We ran PBE on NbHfSiO₆ (Imm2, orthorhombic) and found that its volume is 9.9 Å3/atom.
When vanadium indium carbide (V₂InC) (P6₃/mmc, hexagonal) (-1.5% biaxial strain in the (0001) plane) is calculated with vdW-DF, the DOS within ~0.2 eV of E_F is 0.636 states/eV per atom.